Computed values

| Formula | Symmetry | System | Functional | Remark | (0/+2) defect level above the top of the valence band [eV] | (0/+2) defect level below the bottom of the conduction band [eV] |
|---|---|---|---|---|---|---|
| monoclinic K4Na2Si6O15 | C2/c, No. 15 | V_O, at (0.14, 0.11, 0.62), Wyckoff 8f | DD-RSH-CAM | further charges may be stable | 5.38 | 3.65 |